Computed values

Gd3Os (space group Pnma, orthorhombic) was studied in r²SCAN, where its magnitude of the spin contribution to the gadolinium magnetic moment in the presence of SOC equals 7.13 μB and its magnitude of the spin contribution to the osmium magnetic moment in the presence of SOC equals 0.17 μB. Ba2GaN (space group Pnma, orthorhombic) was studied in r2SCAN+rVV10, where its E_form equals -0.6 eV per atom.